At the r2SCAN level, AlSiO3 in P-31m (+0.5% biaxial strain in the (0001) plane) shows a cell volume per atom of 10.8 Å3/atom.

According to SCAN, rhombohedral BaSrTl<sub>2</sub>I<sub>6</sub> in R3, rhombohedral has a cell volume per atom of 49.7 Å3/atom.